Simulation summary

When a nearest-neighbor H_i–H_i pair in indium monophosphide (charge 0, D2d symmetry, local vibrational mode: the 3rd highest of 3, mainly a rattling of the whole H2 molecule) is calculated with RPBE at r2SCAN's lattice, the harmonic wavenumber (64-site cell, one k-point) is 556 cm-1.
When a nearest-neighbor B_Ga–Li_Ga pair in gallium mononitride (charge -1, C1 symmetry, local vibrational mode: the 6th highest of 9, in a phonon gap) is calculated with r2SCAN meta-GGA (remark: its lab check passed, but had no case like this), the harmonic wavenumber is 437 cm-1, the harmonic wavenumber (¹⁰B in place of ¹¹B at the defect's B) is 442 cm-1 and the harmonic wavenumber (¹⁵N in place of ¹⁴N at an N 1.60 Å from the defect's B) is 433 cm-1.
When the band of the Si-H stretch of SiH bonded to three Si (one mode per cell) beside the reacting site before the step SbH3(g) → SbH2* + H* (at two bonded surface atoms (bare Si and bare Si)) on otherwise H-covered Si(110) (1.3 nm² cell) is calculated with rev-vdW-DF2, the harmonic wavenumber is 2082 cm-1.
We ran r2SCAN meta-GGA on interstitial H in zinc-blende ZnS [F-43m] (charge +1, C3v symmetry, local vibrational mode: the 4th highest of 4 found about its light atoms, mostly of atoms other than the defect's H, in a phonon gap) (remark: its lab check passed, but had no case like this) and found that its harmonic wavenumber is 229 cm-1 and its harmonic wavenumber (³⁴S in place of ³²S at an S 1.34 Å from the defect's H) is 227 cm-1.
We ran r2SCAN meta-GGA on Ca on La's site next to interstitial H in rhombohedral LaAlO3 [R-3c] (charge 0, C1 symmetry, local vibrational mode: the 3rd highest of 3, a bend or wag of H across its bond to O) and found that its harmonic wavenumber is 1036 cm-1.
When the band of the Si-H stretch of SiH bonded to two Ge and Si (one mode per cell) at the reacting site before the step Cl* + H* → HCl(g) (at neighbouring atoms of two dimers in one row (Si-Cl and Si-H)) on otherwise clean Si0.25Ge0.75(001)-2×1 (simulation cell of 2.5 nm²) is calculated with rev-vdW-DF2, the harmonic wavenumber is 2089 cm-1.
When the band of the rock of CH3 bonded to N (mixed with the N-C stretch of CH2 bonded to C and N; N-C stretch of CH3 bonded to N; the 2nd highest in wavenumber of 3 such; 6 modes per cell) at the reacting site after the step Hf(NEtMe)4 → Hf(NEtMe)3* + NEtMe* on bare beta-Si3N4 (0001) (simulation cell of 1.5 nm²) is calculated with rev-vdW-DF2 (remark: such values missed their lab check in r2SCAN+rVV10; the product may have lower forms), the harmonic wavenumber (intensity-weighted mean) is 1122 cm-1.
We ran r2SCAN+rVV10 on the band of the Hf-O stretch of OH bonded to Hf (mixed with the motion of the slab's own bonds; Hf-O stretch of O bonded to Hf and Si; 2 modes per cell) at the reacting site after the step O-HfI3* + H2O → O-HfI2(OH)* + HI (earlier: HfI4 binds at O-H and loses I as HI) on OH-terminated α-cristobalite SiO2(101) with 4.9 single Si-OH groups per nm² (simulation cell of 1.6 nm²) (remark: such values missed their lab check in r2SCAN+rVV10; the product may have lower forms; less sure, as it couples to atoms that were held) and found that its harmonic wavenumber (intensity-weighted mean) is 591 cm-1 and its harmonic wavenumber with D in place of H is 588 cm-1.
We ran HSE06 hybrid DFT on a nearest-neighbor Bi_Ge–C_Ge pair in germanium (at the measured lattice, charge 0, C3v symmetry, local vibrational mode: the highest of 2, 2-fold degenerate) (remark: the cell may be too small) and found that its harmonic wavenumber (64-site cell, one k-point) is 550 cm-1.
We ran rev-vdW-DF2 on the band of the C-C stretch of CH bonded to two C (mixed with the bend of CH bonded to two C and Ru; C-C stretch of CH bonded to two C and Ru; one mode per cell) at the reacting site before the step C5H5* + H* → CpH (earlier: CpH dissociates at a bond to H) on bare Ru(0001) (1.0 nm² cell) (remark: such values missed their lab check in r2SCAN+rVV10) and found that its harmonic wavenumber is 1278 cm-1.
We ran r2SCAN meta-GGA on Al on Ge's site next to Si on Ge's site in α-quartz GeO2 [P3121] (charge -1, C1 symmetry, local vibrational mode: the 3rd highest of 11) (remark: its lab check passed, but had no case like this; may lie within the host's longitudinal optical band) and found that its harmonic wavenumber is 998 cm-1.
We ran r2SCAN+rVV10 on the band of the bend of OH bonded to Ga and In (the 2nd highest in wavenumber of 4 such; one mode per cell) at the reacting site before the step O-H* + MoO2Cl2 → O-MoO2Cl* + HCl on InGaZnO4 (amorphous, surface OH: 6.9 nm⁻²) (simulation cell of 1.2 nm²) (remark: such values missed their lab check in r2SCAN+rVV10; one small patch, and a learned potential made the glass) and found that its harmonic wavenumber is 947 cm-1 and its harmonic wavenumber with D in place of H is 714 cm-1.
When a loss peak (mostly the O-H stretch of hydrogen-bonded OH bonded to two Hf) in the infrared difference spectrum (after less before, reacting groups only, field normal to the surface, 20 cm-1 line width) of the step O-H* + RuCp2 → O-Ru(C5H5)* + CpH on hydroxylated m-HfO2(-111) (2.3 terminal OH and 2.3 μ-OH per nm²) (simulation cell of 1.3 nm²) is calculated with r2SCAN+rVV10 (remark: such values missed their lab check in r2SCAN+rVV10; the product may have lower forms), the harmonic wavenumber is 3128 cm-1.
When the band of the antisymmetric deformation of CH3 bonded to Si (6 modes per cell) at the reacting site after the step O-H* + SiMe3(NMe2) → O-SiMe3* + HNMe2 on hydroxylated h-La2O3(0001) slab carrying 10.0 OH groups per nm² (simulation cell of 1.2 nm²) is calculated with r2SCAN+rVV10 (remark: such values missed their lab check in r2SCAN+rVV10; one of several forms of this termination; the product may have lower forms), the harmonic wavenumber (intensity-weighted mean) is 1443 cm-1 and the harmonic wavenumber with D in place of H is 1042 cm-1.
We ran DFT (PBEsol) on the band of the Cu-O stretch of O bonded to three Cu and Hf (mixed with the antisymmetric Hf-O stretch of O bonded to three Cu and Hf; the lower in wavenumber of 2 such; one mode per cell) at the reacting site after the step HfCl4 → HfCl3* + Cl* on adsorbate-free Cu2O(111) (simulation cell of 1.2 nm²) (remark: such values missed their lab check in r2SCAN+rVV10; another termination may be more stable; the product may have lower forms) and found that its harmonic wavenumber is 641 cm-1.
When N_i in gallium monoarsenide (charge -1, Cs symmetry, local vibrational mode: the 3rd highest of 3, mostly of atoms other than the defect's N) is calculated with RPBE at r2SCAN's lattice (remark: may lie within the host's longitudinal optical band), the harmonic wavenumber (64-site cell, one k-point) is 299 cm-1.
We ran PBEsol at r2SCAN's lattice on Be on Ga's site next to Si on In's site in CuAu-I ordered InGaAs2 [P-4m2] (In and Ga in alternate (001) planes (the real alloy is mostly random), charge 0, C1 symmetry, local vibrational mode: the 3rd highest of 6, shared by the defect's Be and Si) and found that its harmonic wavenumber (64-site cell, one k-point) is 384 cm-1.
When a nearest-neighbor Ga_Si–O_i pair in 4H-carborundum (4H polytype, charge 0, Cs symmetry, local vibrational mode: the 2nd highest of 2, mostly of atoms other than the defect's O) is calculated with HSE06 at r2SCAN's lattice, the harmonic wavenumber is 1022 cm-1.
When the band of the umbrella of CH3 bonded to Si (3 modes per cell) at the reacting site before the step O-SiMe3* + TiCl4 → O-TiCl3* + SiMe3Cl (earlier: SiMe3(NMe2) binds at O-H and loses NMe2 as HNMe2) on hydroxylated α-Al2O3(0001), with 15.3 bridging OH per nm² (1.4 nm² cell) is calculated with rev-vdW-DF2 (remark: such values missed their lab check in r2SCAN+rVV10), the harmonic wavenumber (intensity-weighted mean) is 1217 cm-1.
We ran RPBE at r2SCAN's lattice on a nearest-neighbor N_O–H_i pair in cubic yttrium(III) oxide [Ia-3, no. 206] (charge 0, C1 symmetry, local vibrational mode: the 2nd highest of 3, a bend or wag of H across its bond to N) and found that its harmonic wavenumber is 879 cm-1.
When the band of the rock of CH3 bonded to three Mo (the higher in wavenumber of 2 such; one mode per cell) at the reacting site before the step Me* + H* → CH4 (earlier: CH4 dissociates at a bond to H) on bare Mo(110) (1.1 nm² cell) is calculated with r2SCAN+rVV10 (remark: such values missed their lab check in r2SCAN+rVV10), the harmonic wavenumber is 588 cm-1 and the harmonic wavenumber with D in place of H is 437 cm-1.
We ran RPBE at r2SCAN's lattice on a nearest-neighbor C_O–La_Zr pair in hafnium zirconate [Pc, no. 7] (polar orthorhombic phase, Hf and Zr in alternate (001) planes, charge 0, at a 3-fold site of O, C1 symmetry, local vibrational mode: the only one, mainly a stretch of O-C) (remark: its lab check passed, but had no case like this) and found that its harmonic wavenumber is 923 cm-1.
When N_Se in 2H-tungsten(IV) selenide (2H polytype, at the measured lattice, charge 0, C3v symmetry, local vibrational mode: the 3rd highest of 3, mostly of atoms other than the defect's N, in a phonon gap) is calculated with RPBE (remark: its lab check passed, but had no case like this), the harmonic wavenumber is 157 cm-1.
We ran rev-vdW-DF2 on the band of the skeletal bend at Si bonded to three C and three W (mixed with the W-C stretch of CH3 bonded to Si and W; symmetric W-Si stretch of Si bonded to three C and three W; one mode per cell) at the reacting site after the step SiMe3(NMe2) → SiMe3* + NMe2* on bare W(110) (1.1 nm² cell) (remark: such values missed their lab check in r2SCAN+rVV10; the product may have lower forms) and found that its harmonic wavenumber is 323 cm-1.